Cs2RbNbOF5 (100) surface [I4mm, No. 107], 9.9 Å slab; AM05 (remark: doubtful: it includes the strain energy of another functional's geometry); specific surface energy 0.3 J m⁻²
intermetallic MgPt8 [I4/mmm, No. 139]; r2SCAN meta-GGA; heat of formation -0.3 eV atom⁻¹
iron thallium sulfide Fe2TlS2 [I4/mmm, No. 139], (100) surface plane, 7.3 Å slab; r2SCAN meta-GGA; specific surface energy 0.9 J m⁻²
intermetallic MoCo8 [I4/mmm, No. 139]; GGA-PBEsol; polycrystalline shear wave velocity 3.542 km/s; Debye characteristic temperature from elastic data 533.2 K